Within RPBE//rev-vdW-DF2, the reaction Ru(dmpd)2* → Ru(dmpd)* + dmpd* on Ru(0001) precovered with 5.0 H per nm² (1.59 nm² cell, dmpd: 2,4-dimethylpentadienyl) (remark: the barrier may be far too high, as the path may not begin at the reactant's lowest pose; the search may have missed a lower arrangement of the layer; any barrier to entering the layer is left out; DFT didn't follow the whole path; the saddle is mainly another motion than the bond's breaking) is found to have an apparent activation barrier, referenced to the gas-phase reactant of 2.21 eV.